Calculations on Mg2CdZn3 in R-3m with r²SCAN yield a magnetic moment of 0.00 μB/atom.
With r2SCAN+rVV10, we obtain for monoclinic Cs2AlBS4 in #13 a magnetic moment of 0.00 μB/atom.
Calculations on hexagonal Sc2Tc3Ru in #194 with r²SCAN yield a magnetic moment of 0.00 μB/atom.
With r²SCAN, we obtain for trigonal TiMoGeB2 in #156 a magnetic moment of 0.00 μB/atom.
Calculations on La3O4Br in P4/mmm with r²SCAN yield a magnetic moment of 0.00 μB/atom.
Calculations on trigonal NaLi2Zn3Sb3 in #156 with r²SCAN yield a magnetic moment of 0.00 μB/atom.
With r²SCAN, we obtain for orthorhombic TiBH in #63 a magnetic moment of 0.00 μB/atom.
Calculations on tetragonal Ac2CdO4 in #139 with r²SCAN yield a magnetic moment of 0.00 μB/atom.
Calculations on orthorhombic dicesium molybdate in #70 with r²SCAN yield a magnetic moment of 0.00 μB/atom.
Calculations on cubic NaRh2Ge in #225 with PBEsol yield a magnetic moment of 0.00 μB/atom.
With HSE06, we obtain for orthorhombic NaAuBr2 in #59 a magnetic moment of 0.00 μB/atom.
Calculations on monoclinic NbP3O10 in #14 with r²SCAN yield a magnetic moment of 0.00 μB/atom.
With r²SCAN, we obtain for orthorhombic YNi2IrPt2 in #65 a magnetic moment of 0.00 μB/atom.
With r2SCAN+rVV10, we obtain for orthorhombic Sn2OClF in #67 a magnetic moment of 0.00 μB/atom.
With r²SCAN, we obtain for orthorhombic MgTi4N5 in #71 a magnetic moment of 0.00 μB/atom.
Calculations on cubic Ba2CdTeO6 in #225 with r2SCAN+rVV10 yield a magnetic moment of 0.00 μB/atom.